Calculated properties

formula; space group; system; method; remark; energy of formation [eV per atom]; expt.
In7AlSb8; Pmm2; -; DFT-r2SCAN; -; 0.00; -
AgInBi; No. 160; -; DFT-r2SCAN; -; 0.13; -
WTiCrC3; P-6m2; P-6m2 order with 14% unlike pairs; DFT-HSE06; doubtful: it includes the strain energy of another functional's geometry; 0.07; -
Hf2SnSSe5; No. 8; -; r2SCAN+D3(BJ); -; -1.18; -
GeS; Imm2; -; DFT-HSE06; doubtful: it includes the strain energy of another functional's geometry; -0.16; GeS (orthorhombic, Pnma): formation enthalpy -69 kJ/mol, or -0.358 eV/atom
Mo3Ag; No. 223; -; DFT (LDA); doubtful: it includes the strain energy of another functional's geometry; 0.36; -
HfTa2Se4; No. 12; -; DFT-HSE06; doubtful: it includes the strain energy of another functional's geometry; -1.01; -
Al2GeSe; No. 122; -; r2SCAN+D3(BJ); -; -0.41; -
InGa3Al4As8; R3m; -; DFT-HSE06; -; -0.53; -
Hf3ScBi2; No. 115; -; rSCAN; doubtful: it includes the strain energy of another functional's geometry; -0.13; -
Nb4Te7Se; Cm; -; TPSS; doubtful: it includes the strain energy of another functional's geometry; -0.49; -
Ru6CoCu; Pm-3; -; SevenNet-l3i5 (machine-learned potential); -; 0.23; -
ZnAg2SiTe3S; P1; -; PET-OMat-S (machine-learned potential); -; -0.25; -
C6H18Cl2N2Pd; No. 12; -; DFT (LDA); doubtful: it includes the strain energy of another functional's geometry; -0.39; -
GaSb2Se; C2/m; -; DFT-PBEsol; -; -0.17; -
Ni4S; P-421c; -; SevenNet-l3i5 (machine-learned potential); -; -0.07; -
ZrPtSe4; No. 10; -; rev-vdW-DF2; -; -0.78; -
LaAg2Pb2; I4/mmm; -; DFT-r2SCAN; -; -0.31; -
strontium thioaluminate; No. 97; -; vdW-DF2; -; -1.75; -
K2BaTa2O7; No. 139; -; DFT-r2SCAN; -; -2.99; -
stannous telluride; No. 194; starting model isostructural with NiAs; RPA@r2SCAN; -; -0.20; SnTe (cubic, Fm-3m): formation enthalpy -61.1 kJ/mol
PdCu3Au3In5; No. 156; -; DFT-HSE06; -; -0.12; -
NiWAs2; No. 194; -; DFT-PBEsol; -; -0.18; -
Rb2KI3Br6; No. 12; -; mBEEF; doubtful: it includes the strain energy of another functional's geometry; -1.16; -
Sr4Al2Ge2BiAs; Pm; -; DFT-HSE06; doubtful: it includes the strain energy of another functional's geometry; -0.63; -
CsNa2TaTeSe3; No. 8; -; SevenNet-0+D3(BJ) (machine-learned potential); doubtful: it relaxed to a cell whose proportions differ from the given one's by over 8%; -0.93; -
thorium nitride iodide; No. 129; -; SevenNet-0 (machine-learned potential); doubtful: it includes the strain energy of another functional's geometry; -1.89; -
TiMoReTe6; No. 156; -; r2SCAN+rVV10; -; -0.28; -
Ir2AgZn5; I4/mmm; -; DFT (LDA); doubtful: it includes the strain energy of another functional's geometry; -0.15; -
ZnPt4Ni2Pd2; No. 44; -; DFT-HSE06; -; -0.35; -
Fe8Rh3Pd2Ni3; No. 38; -; DFT-r2SCAN; doubtful: it relaxed to a cell whose proportions differ from the given one's by over 8%; -0.10; -
YSc3O6; No. 148; -; rSCAN; -; -3.80; -